Experimentally, FeP4 (monoclinic, P21/c) has a band gap of 0.32 eV (300 K, thermal gap, twice the resistivity activation energy, resistivity vs temperature). According to HSE, orthorhombic iron tetraphosphide (FeP4) (No. 20) has a calculated band gap of 1.86 eV.
At the r²SCAN level, tetragonal La12Sn3Al (No. 123) (on the lattice of La12Zn3Al) shows an average nearest-neighbor distance of 3.495 angstrom and a mean distance between the tin site and the 12 closest atoms of 3.513 angstrom.
According to r²SCAN, h-tungsten trioxide (No. 191) (+2.25% shear strain between [1-100] and [0001]) has an E_strain of 1.508 meV atom⁻¹ and a shear stress τ of 1.431 GPa.
According to r²SCAN, orthorhombic Pd3Au2AgPb2 (No. 38) (on the lattice of Ni3Au2AgPb2) has a density of electronic states g(E) within roughly 0.2 eV on either side of the Fermi level of 0.367 states/eV per atom.
According to GGA-PBEsol, triclinic Al3B3N3P2As (No. 1) has a density of electronic states g(E) within roughly 0.4 eV on either side of the Fermi level of 0.085 states/eV per atom.
According to TASK, C16H30Si2 (P-1) (at 1 GPa) has a calculated band gap of 4.16 eV.
Experiment gives GeSe (Pnma) a formation enthalpy of -50.3 kJ/mol (298.15 K). According to rSCAN, GeSe (Pm-3m) has a formation energy from the elements of 0.29 eV per atom.
According to r²SCAN, TiAlO3 (Pnma) (+4.5% biaxial strain in the (001) plane) has an atomic volume of 9.5 Å³ per atom.
At the LDA level, rhombohedral Ta2VFe3 (No. 166) (spins 120° order) (remark: doubtful: it includes the strain energy of another functional's geometry) shows an energy relative to the FM-initialized state of -10.41 meV per Fe atom.
At the GGA-PBEsol level, rhombohedral hexalithium uranate (Li6UO6) (No. 166) (+3% uniaxial strain along [1-100]) shows a static dielectric constant κ of 7.1.
At the r²SCAN level, trigonal Mg3Cd3S4Se2 (No. 156) (+1.5% biaxial strain in the (0001) plane) shows a calculated min. direct gap of 1.911 eV.
According to GGA-PBEsol, tetragonal Co4Pt (No. 87) (spins parallel) has a density of electronic states g(E) within roughly 0.4 eV on either side of the Fermi level of 1.179 states/eV per atom, a spin polarisation of the electronic states near the Fermi level of -52.31 % and a maximum site-projected spin moment of 1.637 μ_B.
According to MACE-MPA-0 (machine-learned potential), orthorhombic TaFePd4 (No. 65) has an atomic volume of 15.1 Å³ per atom.
At the PET-OMAD-S (machine-learned potential) level, triclinic Au2C3S3 (No. 2) shows a K0 of 23 GPa.
According to HSE, orthorhombic ScCoBC (No. 26) (remark: doubtful: it includes the strain energy of another functional's geometry) has a formation energy from the elements of -0.23 eV per atom.
According to r²SCAN, monoclinic Sc2Cu6Ge (No. 12) (at 9 GPa) has a distance from Sc to its farthest first-shell neighbor of 3.324 angstrom and a relative change in volume ΔV/V0 of -6.149 %.
At the GGA-PBEsol level, orthorhombic Hf5C4N (No. 71) shows an atomic volume of 12.1 Å³ per atom.
At the HSE level, tetragonal FeAl4 (No. 87) shows a frequency of the lowest Γ-point optical mode (negative values denote imaginary frequencies) of 168.8 cm-1.
At the HISS level, cubic copper(I) phosphide (Cu3P) (No. 221) shows a conduction-band effective mass of 0.29 m_0.
According to r²SCAN, orthorhombic AgCd2GaO4 (No. 39) has a R(589 nm) of 13.17 %, a refractive index n (λ = 589 nm) of 2.007, an optical extinction coefficient at a wavelength of 589 nm of 0.451, a refractive index n (λ = 193 nm) of 1.832 and an optical extinction coefficient at a wavelength of 193 nm of 0.645.
At the LDA level, cubic nickel cobalt sulfide (NiCo2S4) (No. 227) shows a density of electronic states g(E) within roughly 0.4 eV on either side of the Fermi level of 0.565 states/eV per atom.
At the r²SCAN level, Lu6Se5 (C2/m) (+0.8% biaxial strain in the (001) plane) shows an atomic volume of 23.4 Å³ per atom.
According to r²SCAN, tetragonal Hf3RuRh2 (No. 123) (at 8 GPa) has a density of electronic states g(E) within roughly 0.2 eV on either side of the Fermi level of 0.659 states/eV per atom.
According to BEEF-vdW, SrCaPtCuAl4 (C2) (Amm2 order) has a calculated band gap of 0.00 eV.